Calculated properties

crystal & system & method & remark & result \\
\hline
bare cubic TaN(100), distorted & etch step HBr(g) → Br (on 1 Ta) + H (on 1 N) (HBr splitting its H-Br bond, starting over Ta and N), surface area of 1.54 nm² per cell & r2SCAN+rVV10 & not checked against measurements; its electronic state is in doubt; the ideal slab's distortion is peculiar to this cell & reaction energy ΔE_r from the isolated reactants to the product -2.41 eV \\
I elimination from adsorbed SiI₃N(CH₃)₂ to adsorbed SiI₂N(CH₃)₂ on Si-terminated ZrSi₂(021) (lattice axes c < a < b) & - & optB88-vdW//rev-vdW-DF2 & not checked against measurements & reaction energy with each species adsorbed separately -1.62 eV \\
elementary step SiI₃CH₂CHCH₂* → CH₂CHCH₂* + SiI₃* over (Ni,Si)-terminated NiSi(010) indexed with b < a < c & - & optB88-vdW//rev-vdW-DF2 & not checked against measurements; an adsorbate has partly split & reaction energy with each species adsorbed separately -0.83 eV \\
the reaction NH2* → NH* + H* on Al-terminated NiAl(100) & - & RPBE//rev-vdW-DF2 & not checked against measurements & reaction energy with each species adsorbed separately 0.42 eV \\
amorphous InGaZnO₄ network & reaction In-O + H2 → In-H + H-O of one molecule with one In-O bond, a single bond of length 2.2 Å selected for low TS energy, target In bound to 5 O, departing O bound to 2 Zn plus 2 In at 103°, 104° and 105° from the bond & rev-vdW-DF2 on r2SCAN+rVV10 geometries & the same calculation in r2SCAN+rVV10 missed its lab check on reaction energies; a learned potential made the glass; other bonds change too; the search is unsure in glasses with a metal; reducing the cations instead may be far more favourable; includes a lasting rearrangement of the glass & energy change on reaction, starting from the free gas and the gas-free glass (negative when favoured) 0.00 eV \\
decomposition of Al(CH₃)₃* to Al(CH₃)₂* + CH₃* on CH₂CHCH₂-covered Al/Ir-terminated IrAl(110) at 2.9 CH₂CHCH₂/nm² & in-plane cell area 1.02 nm² & r2SCAN+rVV10//rev-vdW-DF2 & this method puts whole depositions too far uphill; a bond is so stretched that an adsorbate may be little more than its pieces; an adsorbed state may be short-lived; it may split as it lands & reaction energy with each species adsorbed separately -0.54 eV \\
clean Si(001)-2×1 & reaction Si3H8(g) → SiH(SiH3)2* + H* (dissociative adsorption) at facing atoms of two dimer rows (bare Si and bare Si), 2.36 nm² cell & RPBE//r2SCAN+rVV10 & not checked against measurements; a state with two lone dangling bonds may have a lower, spin-polarized form & ΔE from reactants at infinite separation to product -1.30 eV \\
SiN:H (Si-rich, amorphous, H content 13 at.%, model Si₅₂N₅₆H₁₆) & reaction Si-H + HCl → Si-Cl + H2 of one molecule with one Si-H bond, lowest among the bonds of this kind examined & r2SCAN+rVV10 & this method missed its lab check on reaction energies; the glass is a bond-switching model & energy of reaction (referenced to the free gas and pristine glass, with the byproduct desorbed to the gas phase, negative when favorable) -1.29 eV \\
AlF₃(ads) → AlF₂(ads) + F(ads) on Al-terminated Ni₂Al₃(101̄1) & - & r2SCAN+rVV10//rev-vdW-DF2 & this method puts whole depositions too far uphill & reaction energy with each species adsorbed separately 0.47 eV \\
bare m-WO₃(001) surface & ligand transfer O* + Hacac → O-H* + acac*, which hands acac to a top W atom (originally bonded to 5 O), surface area of 1.08 nm² per cell & r2SCAN+rVV10 & not checked against measurements; its electronic state is in doubt; other bonds change too & reaction energy ΔE_r from the isolated reactants to the product 2.41 eV \\
the reaction OCHCHCO* → OCCHCO* + H* on Rh(100) & - & RPBE//rev-vdW-DF2 & not checked against measurements & reaction energy with each species adsorbed separately -0.04 eV \\
a-SiO₂ with 4.1 OH/nm² & reaction O-H* + O-NbCl4* → (O)2NbCl3* + HCl (later ligand exchange; following O-H* + NbCl5 → O-NbCl4* + HCl; the grafted Nb is bonded to one O and one OH of the surface), A = 1.45 nm² per surface cell & rev-vdW-DF2//r2SCAN+rVV10 & not checked against measurements; one patch of a glass that a learned potential made & reaction energy to the separated products 0.74 eV; reaction energy to separated products at the most favorable site found 0.61 eV; energy of reaction to the adsorbed products (desorption not included) 0.40 eV; energy needed to release the adsorbed product into the gas phase 0.34 eV \\
the reaction Al(CH3)2Cl* + ZrCl4* → Al(CH3)2Cl2* + ZrCl3* on Al-terminated D023-ZrAl3(110) & - & optB88-vdW//rev-vdW-DF2 & this method puts whole depositions too far uphill & reaction energy with each species adsorbed separately 0.73 eV \\
Si₃₆F₈O₆₈ model of FSG (SiOF) containing 7 atom % F & reaction Si-O + HBr → Si-Br + H-O of one molecule with one Si-O bond, lowest among the bonds of this kind examined & r2SCAN+rVV10 & this method missed its lab check on reaction energies; the glass is a bond-switching model & energy change on reaction, starting from the free gas and the gas-free glass (negative when favoured) -0.20 eV \\
amorphous Si₄O₅N₂ network & reaction Si-O + HCl → Si-Cl + H-O of one molecule with one Si-O bond, for one representative 1.61 Å Si–O bond, attacked Si coordinated by 2 O and 2 N, leaving O by 2 Si, Si–O–Si angle 167° & PBE0-D3(BJ) on r2SCAN+rVV10 geometries & the same calculation in r2SCAN+rVV10 missed its lab check on reaction energies; a learned potential made the glass & energy change on reaction, starting from the free gas and the gas-free glass (negative when favoured) 1.10 eV \\
reaction CoO(tmeda)* → CoO* + tmeda* on Co(0001) & tmeda: tetramethylethylenediamine & RPBE//rev-vdW-DF2 & this method puts whole depositions too far uphill & reaction energy with each species adsorbed separately 1.56 eV \\
reaction Co(cyclo[C(CHCH3)CHCHCHCH])(EtCp)* → Co(EtCp)* + cyclo[C(CHCH3)CHCHCHCH]* on Co/Si-terminated CoSi2(110) & - & optB88-vdW//rev-vdW-DF2 & this method puts whole depositions too far uphill & reaction energy with each species adsorbed separately -1.89 eV \\
Hf(NH)F₂* fragmentation step giving HfF₂* + NH* on a HfN(100) slab with an Hf/N mixed termination & - & r2SCAN+rVV10//rev-vdW-DF2 & this method puts whole depositions too far uphill & reaction energy with each species adsorbed separately 1.37 eV \\
the reaction CH3OH* → CH2OH* + H* on Ru(10-15) precovered with 0.6 cymene per nm² & 1.69 nm² cell, cymene: p-cymene & r2SCAN+rVV10//rev-vdW-DF2 & not checked against measurements; the search may have missed a lower arrangement of the layer & reaction energy with each species adsorbed separately -0.71 eV \\
hydroxylated wurtzite ZnO(0001) with 5.6 bridging OH/nm² & reaction OH* + N2H4 → NHNH2* + H2O (surface group's replacement), A = 1.08 nm² per surface cell & rev-vdW-DF2//r2SCAN+rVV10 & not checked against measurements; the polar slab has an unscreened field; the product isn't quite the equation's & reaction energy from separated reactants to separated products -0.29 eV; E_rxn with the gaseous product still adsorbed, relative to the separated reactants -1.29 eV; energy needed to release the adsorbed product into the gas phase 1.00 eV \\
reaction Al(C2H5)(acac)* → Al(C2H5)* + acac* on Al/Cu-terminated θ-CuAl2(101) & acac: acetylacetonate & r2SCAN+rVV10//rev-vdW-DF2 & this method puts whole depositions too far uphill & reaction energy with each species adsorbed separately 0.65 eV \\
Si₀.₅Ge₀.₅(100)-(2×1), with one Cl on each dimer atom & etch step (*GeCl)(*Si)2SiCl + H(g) → (*Si)2SiHCl + *GeCl• (H• breaking the Si-Ge dimer bond, from the Si side), before the step the site Si has bonds of 2.05 (to Cl), 2.35 and 2.36 (to Si) and 2.47 Å (to Ge), 1.22 nm² slab cell & r2SCAN+rVV10 & not checked against measurements; one random arrangement of the alloy & reaction energy ΔE_r from the isolated reactants to the product -1.53 eV \\
the reaction Mo(C6H6)* → Mo(cyclo[CCHCHCHCHCH])* + H* on Si-terminated Mo3Si(110) precovered with 17.7 Si per nm² & 1.35 nm² cell & RPBE//rev-vdW-DF2 & this method puts whole depositions too far uphill; the surface itself rearranges; the layer rearranges into a lower form than its reference; the search may have missed a lower arrangement of the layer & reaction energy with each species adsorbed separately 0.09 eV \\
hexagonal La₂O₃(0001) hydroxylated to 10.0 OH/nm² & reaction O-H* + O-AlEt2* → (O)2AlEt* + C2H6 (later ligand exchange; following O-H* + AlEt3 → O-AlEt2* + C2H6; the grafted Al is bonded to one O and one OH of the surface), A = 1.20 nm² per surface cell & RPBE//r2SCAN+rVV10 & not checked against measurements; may be largely strain; other bonds change too & reaction energy to the separated products -1.56 eV; energy of reaction to the adsorbed products (desorption not included) -1.37 eV; energy needed to release the adsorbed product into the gas phase -0.19 eV \\